Calculated properties

compound & case & functional & remark & energy of the equally strained crystal that it was cut from relative to the bulk monoclinic (P21/c) phase without strain [meV per cation] \\
\hline
a free-standing (211) film of 5 cation layers cut from antipolar orthorhombic (Pbca) Hf0.5Zr0.5O2 & indexed on a 10.0 × 5.2 × 5.1 Å cell, Hf and Zr in alternate planes, at +1.5% biaxial strain, bare & LDA on r²SCAN+rVV10 geometries & not checked against measurements & 65.3 \\